Simulation summary

Compound & Symmetry & Functional & Result \\
\hline
Sr$_2$CaLaPt & P4/mmm & r2SCAN & volume 41.9 Å³/atom \\
Mg$_2$Pd$_5$ & C2/c & r2SCAN & states at the Fermi level per eV per atom of its element (Pd 4d) 0.32 \\